Calculations on Yb₂CuGe₄O₁₂ in P1̄ with r²SCAN+U (remark: the magnetic order is undecided) yield a magnetization M of 0.16 μ_B/atom.
With HSE06, we obtain for Sr₂GaRuO₆ in I4/m a calculated bandgap of 2.28 eV.
Calculations on Fe₁₃Co₂Rh₅ in I4/mmm (double counting: fixed, bands: r2scan, kelvin: 600) with r²SCAN+DMFT at 600 K with a fixed double counting yield a proportion of states on the magnetic ions at the poorer edge of the DMFT band gap, defined as 0 if the gap is absent or set by a broad band of 0.00 % and a DMFT average long-lived local moment per Fe atom of 2.39 μB.
Calculations on NbV₇O₈ in C2/m with r²SCAN+U yield a theoretical density of 5.89 g cm⁻³ and a signed distance to the hull of all other phases (positive above) of 155 meV per atom.
Calculations on HfCO₄ in P1̄ with r²SCAN+rVV10 yield a theoretical density of 5.76 g cm⁻³, a signed distance to the hull of all other phases (positive above) of 55 meV per atom and a cohesive energy of 6.87 eV/atom.
Calculations on GeW₂O₇ in P2/c with r²SCAN+U+rVV10 yield a theoretical density of 7.36 g cm⁻³ and a signed distance to the hull of all other phases (positive above) of 89 meV per atom.
With HSE06, we obtain for RbAgMoS₄ in I4̄ a calculated minimum vertical gap between the valence and conduction bands of 2.38 eV.
With r²SCAN+rVV10, we obtain for PtOF₂ in P2₁/c a volume of 11.5 A^3/atom.
Calculations on the (100) surface plane of galena (PbS) with r²SCAN+rVV10 yield a specific surface energy of 0.39 J/m^2.
With r²SCAN, we obtain for Sc3Mn2Si3 in Cmcm a bulk modulus of 99 GPa.
With r²SCAN, we obtain for SrHfSnS₅ in C2/m a calculated bandgap of 1.02 eV.
With r²SCAN, we obtain for Li₃Mn₄CuP₄ in P4/nmm a theoretical density of 3.73 g cm⁻³, a signed distance to the hull of all other phases (positive above) of 8 meV per atom and a cohesive energy of 3.59 eV/atom.
With r²SCAN, we obtain for Nb₃Co₅B₂ in P4/mbm a maximum spin polarization of the current over all directions of 0.00 %, a max. AM spin splitting of 0.00 eV, an avg. altermagnetic splitting ΔE_avg of 0.000 eV and a stabilization energy of the best altermagnetic state over the best non-altermagnetic state of -57.1 meV per magnetic atom.
Calculations on MnNi₂Bi in P3̄m1 with PET-OMat, harmonic, on a structure that the potential relaxed and DFT didn't yield a wavenumber of the lowest-lying q = 0 optical phonon computed with an ML potential (negative for an unstable mode) of 9 cm^-1, a ML-potential frequency of the top Gamma-point phonon excluding the LO shift of 250 cm^-1, a lowest phonon frequency at cell-doubling wavevectors from a machine-learning potential (negative if imaginary) of 4 cm^-1, a largest imaginary phonon frequency from a machine-learning potential (given as negative, 0 if none) of 0 cm^-1, a phonon ω_max (MLIP) of 264 cm^-1 and a MLIP-predicted mean phonon wavenumber of 150 cm^-1.
Calculations on Bi in P6/mmm with r²SCAN+rVV10, harmonic yield a min. cell-doubling phonon freq. (r2SCAN, imaginary as negative) of -42 cm^-1, a r2SCAN most negative phonon frequency (0 if no imaginary modes) of -42 cm^-1 and a phonon cutoff frequency from r2SCAN of 84 cm^-1.
With HSE06+D3, we obtain for Ti₈OsCu₂Te in P3m1 (remark: the magnetic order is undecided) a magnetization M of 0.00 μ_B/atom.